Simulation summary

rev-vdW-DF2 gives the decomposition of adsorbed Ta(NH)Cl to adsorbed Ta(NH) and adsorbed Cl on the nitrogen-terminated (10-11) face of ε-TaN a Ta-Cl distance in the transition state (breaking bond) of 3.19 Å, a magnitude of the transition state's imaginary frequency (rigid slab) of 94 cm-1, a net Bader charge on the adsorbate in the transition state of -0.79 e and a zero-point correction to the forward barrier of -0.02 eV.

rev-vdW-DF2 gives Ta(CH3)3Cl2* + H* → Ta(CH3)3Cl* + HCl* on Si-terminated TaSi2(10-12) a Ta-Cl distance in the transition state (breaking bond) of 2.95 Å, a Cl-H distance in the transition state (forming bond) of 1.46 Å, a magnitude of the transition state's imaginary frequency (rigid slab) of 105 cm-1, a net Bader charge on the adsorbate in the transition state of -0.74 e and a zero-point correction to the forward barrier of -0.07 eV.

rev-vdW-DF2 gives cleavage of chlorine from surface-bound Ta(CH3)2Cl, with Ta(CH3)2 and Cl both staying adsorbed, on Al3Ta(110) terminated by aluminum a Ta-Cl distance in the transition state (breaking bond) of 4.07 Å, a magnitude of the transition state's imaginary frequency (rigid slab) of 35 cm-1, a net Bader charge on the adsorbate in the transition state of -1.81 e and a zero-point correction to the forward barrier of -0.05 eV.